HISS run on Ti2Pd2Ag(1 0 0) [P4/mbm, no. 127], thickness t = 11.1 Å (remark: doubtful: it includes the strain energy of another functional's geometry) finished: E_surf = 1.97 J m⁻²
HSE run on YTaN2 [Pnma], (010) surface, 4.8 Å film (remark: doubtful: it includes the strain energy of another functional's geometry) finished: E_surf = 2.10 J m⁻²
GGA-PBEsol run on BaPbHgO2Br2 [Cm], (010) surface, 6.2 Å film finished: E_surf = 0.40 J m⁻²
MACE-MPA-0 (machine-learned potential) run on PtNiGa [C2/m], (100) surface, 12.0 Å film finished: E_surf = 1.47 J m⁻²
HISS run on MgZr4Cu(1 1 0) [P4/mmm, no. 123], thickness t = 8.8 Å (remark: doubtful: it includes the strain energy of another functional's geometry) finished: E_surf = 1.75 J m⁻²
SevenNet-l3i5 (machine-learned potential) run on RbGaP(0 1 0) [C2/m, no. 12], thickness t = 9.9 Å finished: E_surf = 0.22 J m⁻²
PET-OMat-S (machine-learned potential) run on HfNi6Ge6(10-11) [P6/mmm, no. 191], thickness t = 3.8 Å finished: E_surf = 1.08 J m⁻²
r²SCAN run on Hf6CuAs2(10-10) [P-62m, no. 189], thickness t = 19.0 Å finished: E_surf = 1.82 J m⁻²